DFT results

Calculations on YBO2Te (space group Cmc2_1, No. 36) with r²SCAN yield a powder d_eff of 1.29 pm/V, a largest nonlinear optical coefficient d with fundamental and second harmonic polarised in the same direction of 1.83 pm/V and a nonlinear optical Miller delta δ_M of 0.027 pm/V.